First-principles data

An O atom (bonded to 3 In and 1 Zn at 1.97 to 2.22 Å) in a-InGaZnO (In:Ga:Zn = 3:1:1) (defect-free, melt-quenched sample 8) was studied in r2SCAN with semicore states (remark: such values missed their lab check; a learned potential made the glass), where its electric quadrupole coupling constant C_Q of the O-17 nucleus equals 0.87 MHz. Be on Al's site next to C on N's site in wurtzite AlN in P63mc (charge +4, C1 symmetry, local vibrational mode: the 3rd highest of 3) was studied in r2SCAN (remark: less sure, as it changed much in a smaller cell), where its harmonic isotopic shift Δν relative to ¹²C on ¹³C labeling of the defect's C atom equals -3.2 cm^-1. Within r2SCAN, a Zn atom (bonded to 6 O; 2.87 Å from the defect) at interstitial H (charge +1; as a hydroxyl; nearest metals Ga at 2.5 Å, In at 2.5 Å, Ga at 2.8 Å, Zn at 2.9 Å and In at 2.9 Å) in a-InGaZnO (In:Ga:Zn = 2:1:3) (remark: not checked against measurements; a learned potential made the glass; without the cell's charged background, about 0.2 eV higher per unit of positive charge; with the core hole its sign may differ) is found to have an initial-state contribution to the Zn 1s binding energy shift from the average over Zn atoms in the defect-free film of -0.67 eV and an initial-state chemical shift of the Zn 1s XPS binding energy from the same atom's defect-free value of 0.22 eV. One impact of a neutral 25 eV Ar atom on α-quartz SiO2(0001) with 9.7 geminal silanol groups/nm², dosed with 2.8 HF/nm² (incident along the normal, on a line that passes 1.49 Å from H 2.4 Å above the top and 1.65 Å from O 1.6 Å above the top, slab at 0 K, depths below the host's highest atom, negative above it) was studied in r2SCAN molecular dynamics (remark: the total energy wasn't well conserved; one trajectory, not a mean), where its kinetic energy (KE) of the bombarding particle after 1.2 fs equals 25.03 eV, its kinetic energy (KE) of the bombarding particle after 7.1 fs equals 25.01 eV, its kinetic energy (KE) of the bombarding particle after 13 fs equals 24.70 eV, its kinetic energy (KE) of the bombarding particle after 18.9 fs equals 23.26 eV, its kinetic energy (KE) of the bombarding particle after 25 fs equals 20.63 eV and its kinetic energy (KE) of the bombarding particle after 31.5 fs equals 17.59 eV. Within PBEsol on HSE06 geometries, Rh_Hf in monoclinic HfO2 in #14 (charge +2, spin 3/2, about C1 symmetry, nucleus: Hf with 7 O at 2.02 to 2.27 Å, 3.88 Å from the atom with the most spin) (remark: a lower, rearranged state exists) is found to have a net spin within the atom's Voronoi cell of -0.004 electrons. Sb at the Σ7 symmetric tilt grain boundary with [0001] tilt axis and (21-30) boundary plane in hcp Ru (areal solute density 1/0.61 nm⁻²) was studied in RPBE (remark: only its sign in r2SCAN was checked against measurements; the host has moments that may be an artifact), where its Rice-Wang strengthening energy per solute atom (positive = strengthening, negative = embrittling), solute left at its as-cleaved site equals -0.97 eV. Sr,W-codoped polar orthorhombic Hf0.5Zr0.5O2 (Pca2₁) with 3.12% Sr and 3.12% W on the cation sites (σ = 0, single SQS configuration, Hf15Zr15SrWO64) was studied in r2SCAN+rVV10, where its average Born effective charge of Sr equals 2.64 e, its average Born effective charge of Hf equals 5.27 e, its average Born effective charge of Zr equals 5.33 e, its average Born effective charge of W equals 6.69 e and its average Born effective charge of O equals -2.63 e. a Ga dangling bond (backed by three As) with Si in place of the Ga near the interface of Al2O3 on In0.5Ga0.5As(110) (1.1 Å from interface 1 into the In0.5Ga0.5As, whose upper (110) face abuts Al2O3) was studied in r2SCAN (remark: one site in one model; shallow levels aren't counted), where its lowest-energy charge state with the Fermi level at the In0.5Ga0.5As valence band edge equals 1 e and its thermodynamically stable charge state at E_F = E_CBM in In0.5Ga0.5As equals 0.00 e. Within PBEsol ΔSCF on r2SCAN+rVV10 geometries, a Ti atom (bonded to 4 Br, and to 2 Si and 2 Ti of the surface) of intact adsorbed TiBr4 on TiSi2(001) (Strukturbericht C54, clean surface) (adsorbate coverage of 0.64 per nm²) (remark: its lab check passed, but had no case like this; the thin slab distorts; the surface is metastable, as it has a lower form; partly dissociated, with a bond stretched by over 18%; its calibration, in a metal, may not carry over; less sure for a transition metal in a compound) is found to have a Ti 2p3/2 binding energy (referenced to the Fermi level, calibrated to one measured line) of 454.31 eV. Within HSE06 (partly with r2SCAN force constants) + T-matrix and Boltzmann transport, Pt on Ga's site in ZnInGaO4 in R3m (ordered model, neutral, 1 unpaired electron, 1e20 defects/cm³) (remark: the same calculation in r2SCAN missed its lab check; leaves out scattering by the defect's spin or reorientation; the real, disordered material conducts heat much less well) is found to have an average phonon-defect scattering rate at 0.5 THz due to force-constant changes only of 0.036 ns⁻¹, an average phonon-defect scattering rate at 1 THz due to force-constant changes only of 0.62 ns⁻¹, an average phonon-defect scattering rate at 1.5 THz due to force-constant changes only of 4.0 ns⁻¹, an average phonon-defect scattering rate at 2 THz due to force-constant changes only of 24 ns⁻¹, an average phonon-defect scattering rate at 3 THz due to force-constant changes only of 47 ns⁻¹ and an average phonon-defect scattering rate at 4 THz due to force-constant changes only of 39 ns⁻¹. monoclinic (P21/c) ZrO2 with Ho on 18.8% of the cation sites and compensating vacancies on 4.69% of the O sites (stress-free, one quasi-random Zr26Ho6O61 cell) was studied in r2SCAN+rVV10, where its mean q_B(Ho) equals 2.20 e, its mean q_B(Zr) equals 2.67 e and its mean q_B(O) equals -1.35 e. Ca on Al's site next to N on O's site in alpha-Al2O3 in R-3c (in its lowest form at each charge) was studied in DD-r2SCAN (remark: the pair may not be bound; not checked against measurements), where its double acceptor level (1-/2-) above E_v equals 5.44 eV, its linear pressure coefficient of ε(-1/-2) − E_VBM equals 12 meV/GPa and its rate of change with pressure of E_C − E_T for the (-1/-2) level equals 38 meV/GPa. Within RPBE on r2SCAN geometries, Sb migration by the vacancy mechanism in OsAl in Pm-3m (on Os's site, paired with a vacancy of Os) (remark: not checked against measurements; an upper bound; activation energies built on it missed their lab check) is found to have a 3D migration barrier of 2.97 eV and an energy of the highest solute–vacancy exchange transition state above the lowest-energy solute–vacancy pair of 1.30 eV. The etch step CHF3(g) → CF2 (on 1 C and 1 Si) + F (on 1 Si) + H (on 1 C) (CHF3 breaking its C-F bond) on bare 4H-SiC (11-20) slab (surface area of 1.07 nm² per cell) was studied in rev-vdW-DF2//r2SCAN+rVV10 (remark: not checked against measurements), where its energy of adsorption before the reaction step (negative if bound) equals -0.35 eV and its E(product) − E(separated reactants) equals -3.01 eV. An N atom (bonded to H and 2 C, and to Zr of the surface) of intact adsorbed HNMe2 on hydroxylated monoclinic ZrO2(-111), with 4.5 bridging OH per nm² (coverage 0.75 per nm²) was studied in PBEsol ΔSCF on r2SCAN+rVV10 geometries (remark: not checked against measurements), where its N 1s core-level binding energy shift relative to N bonded to H and 2 C in HNMe2 vapor equals -0.30 eV. Within r2SCAN-D4//ωB97X-D3(BJ), the gas-phase dissociative electron attachment e⁻ + Hf(CF3)(NMe2)3 → Hf(CF3)(NMe2)2⁻ + NMe2 (remark: not checked against measurements) is found to have a minimum energy thermochemically required for the reaction at 0 K of 3.70 eV. Mg on In's site next to N on O's site in bixbyite In2O3 in Ia-3 (charge +2, C1 symmetry, local vibrational mode: the highest of 2, mainly a stretch of O-N) was studied in PBEsol at r2SCAN's lattice (remark: its lab check passed, but had no case like this), where its harmonic frequency ω equals 1386 cm^-1. Within HSE06 ΔSCF, a Si atom (bonded to 1 F at 1.59 Å, 1 O at 1.64 Å and 2 Si at 2.36 Å; bonded to the added F; 0.5 Å into the Si from the Si/SiO2 interface at the channel's lower face) at a Si dangling bond (backed by two Si and one O) with added F (charge 0; 0.2 Å into the amorphous SiO2 from the Si/SiO2 interface at the channel's lower face) in a stack of La-doped HfO2/SiO2 on Si(001) (remark: atoms' shifts narrowly missed their lab check; one small model of the interface; the frozen core made Si's shifts 12% too large in test molecules) is found to have a defect-induced shift in the Si 2p binding energy of the same atom of 0.86 eV. Within rev-vdW-DF2, the reaction Si3H8* → SiH3SiH2SiH2* + H* on Ru/Si-terminated CsCl-type RuSi(110) precovered with 14.4 Si per nm² (0.97 nm² cell) (remark: this method missed its lab check on clean surfaces' barriers; the surface itself rearranges) is found to have a reverse activation energy relative to the separately adsorbed products of 1.15 eV. an additional titanium atom in the amorphous Si4O5N2 matrix (in charge state 0, mean value across supercells) was studied in HSE06 on r2SCAN geometries (remark: not checked against measurements; a learned potential made the glass; an electronic state is unsure), where its ΔE‡ for 10 Å migration from the lowest-energy site equals 3.00 eV. A freestanding 3.95-nm-thick (111)-oriented thin film of Rh in #225 (thickness of 18 atomic planes) was studied in RPBE on rescaled r2SCAN geometries (remark: functionals differ widely on its moments), where its g(E_F), electronic density of states per atom at the Fermi level equals 1.45 states/(eV atom). Within ωB97M-V/C-PCM//B3LYP-D4, the aqueous cleavage of the Si-C bond of SiF3-CH=CH2 (a cluster model of a low-k film, as made or after a plasma) by F⁻ (explicit solvation by 3 further H2O, 1 mol dm⁻³ etchant, by an associative mechanism) (remark: this method missed its lab check) is found to have an effective activation Gibbs energy at 25 °C (maximum rise above the lowest preceding minimum, reactants included) of 111.2 kJ/mol and a log₁₀(k_TST/s⁻¹) per bond (25 °C, [etchant] = 1 M) of -6.7. A surface Br atom (bonded to Mo of the adsorbate; 2.5 Å above the adsorbate-free surface's top heavy atom) beside reacted MoO2Cl2 (turned into BrCl2MoO2 (with Br from the slab, on Si)) on Br/Si(100)-(2×1) (1 ML, one Br per dimer atom) (adsorbate coverage of 0.85 per nm²) was studied in HSE06 ΔSCF on r2SCAN+rVV10 geometries (remark: its lab check passed, but had no case like this; other products may be lower; less sure, as electrons probably drifted into a level that the hole pulls down), where its Br 3d5/2 BE (vs. E_vac of the adsorbate-free surface, one-point calibration to experiment) equals 74.35 eV. oxygen vacancy in amorphous indium–scandium oxide (In:Sc atomic ratio 5:1) (averaged over sites) was studied in r2SCAN + transition-state theory (remark: a learned potential made the glass; not checked against measurements), where its log10(k/s⁻¹) for the lowest-barrier vacancy jump at 100 °C, q = +2 equals 5.0, its log10(k/s⁻¹) for the lowest-barrier vacancy jump at 250 °C, q = +2 equals 7.3 and its log10(k/s⁻¹) for the lowest-barrier vacancy jump at 400 °C, q = +2 equals 8.6.